crystal	space group	system	method	remark	isotropic hyperfine coupling constant a_iso for ¹¹⁵In [MHz]	axial hyperfine parameter b for indium-115 (with A∥ = a + 2b) [MHz]
bixbyite In2O3	Ia-3	Mn on In's site, charge 0, spin 2, on the In site with 6 O at a mean 2.19 Å, about C2 symmetry, nucleus: In with 6 O at 2.10 to 2.23 Å, 3.87 Å from the atom with the most spin, mean of 2 alike	PBEsol on HSE06 geometries	the isotropic part lacks core polarization	32.6	0.44